DFT results

Compound, Space group, Functional, Ag 4d orbital occupancy per atom, Centroid of the occupied Ag 4d PDOS (EF = 0) [eV], Bi 6s orbital occupancy per atom, Centroid of the occupied Bi 6s PDOS (EF = 0) [eV], Bi 6p orbital occupancy per atom, Centroid of the occupied Bi 6p PDOS (EF = 0) [eV]
rhombohedral PdBi2AgO6, R3, r²SCAN, 9.7, -2.65, 1.7, -9.11, 1.3, -4.47